Task: estimate the LDA result for a 2D sheet of NiSnO2Cl2 (-0.75% uniaxial strain along a shortest lattice vector) (remark: doubtful).
Answer: transverse in-plane strain ε_trans 0.111 %

Task: estimate the r²SCAN result for LuNiP in F-43m (remark: without LO-TO splitting).
Answer: highest phonon wavenumber at q = 0 (without LO–TO splitting) 246 cm^-1